CuTi [No. 51] / HSE / magnetization M: 0.59 μB per atom
S3SeTiV [No. 8] / rVV10 / magnetization M: 0.17 μB per atom
Ca2CoPt3 [R-3m] / GGA-PBEsol (remark: not the ground state) / magnetization M: 0.24 μB per atom
Co5Mo [No. 189] / AM05 / magnetization M: 0.65 μB per atom
As2Ba2MnO2Zn2 [No. 139], (001) in-plane biaxial strain of +1%, no out-of-plane cell relaxation / GGA-PBEsol / magnetization M: 0.53 μB per atom
Ba2LaO6Ru [No. 2], P = 16 GPa / r2SCAN+D3(BJ)-ATM (remark: not the ground state) / magnetization M: 0.30 μB per atom
MnPd3 [Pm-3m], on the lattice of MnNi3 / GGA-PBEsol / magnetization M: 0.93 μB per atom
Au4Cr [No. 12], biaxially strained by +4.5% in the (001) plane / HSE / magnetization M: 0.00 μB per atom